NbRuMo4 [Cmm2] by DFT-PBEsol -> atomic volume 15.4 Å³/atom
Cu6PtIrRh4 [Cm] by r2SCAN+SOC -> atomic volume 12.9 Å³/atom
LaFBr2 [P6_3/mmc], +1.5% uniaxial strain parallel to [11-20] by PBEsol+D3(BJ) (remark: doubtful: it relaxed to a cell whose proportions differ from the given one's by over 8%) -> atomic volume 24.5 Å³/atom
Zr2S [P6_3/mmc] by DFT-HSE06 -> atomic volume 20.1 Å³/atom